DFT results

Mg4Sb2O9 (space group P-1); r²SCAN; bulk modulus 151 GPa